Calculated properties

4H-SiC (#186), complex formed by Si-site P and interstitial C, 4H polytype, charge 0, spin 1/2, on the hexagonal site of Si, about Cs symmetry, nucleus: C with 1 C at 1.40 Å, 1 P at 1.67 Å and 2 Si at 1.99 to 2.21 Å, part of the defect and with the most spin / DD-PBE0 on HSE06 geometries / ¹³C isotropic hyperfine parameter a_iso 32.3 MHz / dipolar ¹³C hyperfine coupling constant T (A∥ = a_iso + 2T) 43.5 MHz / spin density integrated over the atom's Voronoi cell 0.462 electrons